Calculated properties

Compound; System; Theory; Result
the first transition state in the aqueous cleavage of the Si-O bond of Si(OH)3-OAl(OH)2(H2O) (a cluster model of a silicate of Al) by H3PO4; "3 further explicit waters, etchant at 1 mol/L, associative path; at this point: Si-O forms and 2 H transfers"; ωB97M-V/SMD//B3LYP-D4; "Wiberg bond order (WBO) of the silicon–oxygen bond to the leaving group 0.72; IAO charge on the central Si atom 1.88 e; net atomic charge of the leaving O from IAO population analysis -1.06 e; Si-O WBO (bond being formed) 0.30"
the first intermediate in the aqueous cleavage of the Si-O bond of Si(OSiH3)2(OH)-OSiH3 (a cluster model of SiO2) by water (helped by F⁻); "3 further explicit waters, etchant at 1 mol/L, associative path; at this point: adduct"; ωB97M-V/SMD//B3LYP-D4; "Wiberg bond order (WBO) of the silicon–oxygen bond to the leaving group 0.56; IAO charge on the central Si atom 1.86 e; net atomic charge of the leaving O from IAO population analysis -1.02 e"
first transition state in the aqueous cleavage of the Si-O bond of Si(NH2)(OH)2-OSiH3 (a cluster model of silicon oxynitride) by water; "3 further explicit waters, in pure water, associative path; at this point: Si-O forms and 2 H transfers"; ωB97M-V/SMD//B3LYP-D4; "Wiberg bond order (WBO) of the silicon–oxygen bond to the leaving group 0.67; IAO charge on the central Si atom 1.85 e; net atomic charge of the leaving O from IAO population analysis -1.03 e; Si-O WBO (bond being formed) 0.39"
transition state 1 in the aqueous-phase Si–O scission of the SiO2 model cluster Si(OH)3-OSiH3 by HF; "4 further explicit waters, etchant at 1 mol/L, associative path; at this point: Si-F forms"; ωB97M-V/SMD//B3LYP-D4; "Wiberg bond order (WBO) of the silicon–oxygen bond to the leaving group 0.67; IAO charge on the central Si atom 1.92 e; net atomic charge of the leaving O from IAO population analysis -1.02 e; Si-F WBO (bond being formed) 0.19"
the first intermediate in the aqueous cleavage of the Si-O bond of Si(OSi(OH)3)2(OH)-OSi(OH)3 (a cluster model of SiO2) by acid hydrolysis with H3O⁺; "3 further explicit waters, etchant at 1 mol/L, associative path; at this point: adduct"; ωB97M-V/SMD//B3LYP-D4; "Wiberg bond order (WBO) of the silicon–oxygen bond to the leaving group 0.54; IAO charge on the central Si atom 1.90 e; net atomic charge of the leaving O from IAO population analysis -1.00 e"
solute SiH3-OH in liquid H2O; before any attack on the bond shown by the dash; ωB97M-V/SMD//B3LYP-D4; "Wiberg bond order (WBO) of the silicon–oxygen bond to the leaving group 0.75; IAO charge on the central Si atom 1.05 e; net atomic charge of the leaving O from IAO population analysis -0.92 e; orbital energy of the HOMO -11.033 eV; LUMO energy level (E_LUMO, potentially a diffuse state) 0.998 eV"